Q: What does DFT-r2SCAN give for Y3Sc2Ge3 (space group P63/mcm)?
A: The total magnetic moment per atom is 0.09 μB/atom.

Task: estimate the DFT-r2SCAN result for MoPt6Ag (space group P4/mmm).
Answer: d ln M/d ln V 5.45 and bulk modulus 247 GPa

Task: estimate the DFT-r2SCAN result for NpAu2Si2 (space group I4/mmm).
Answer: plasma energy ħω_p 3.80 eV, √⟨v_F²⟩ 6.24 ×10⁵ m/s, ρλ 22.7 ×10⁻¹⁶ Ω m², minimum plasma frequency 3.56 eV, ħω_p (max) 3.91 eV and ρ × λ (best axis) 22.7 ×10⁻¹⁶ Ω m²

Task: estimate the DFT-r2SCAN result for Nd2Ta2O7Cl2 (space group C2/m).
Answer: valence-band separation E_v1 − E_v2 0.12 eV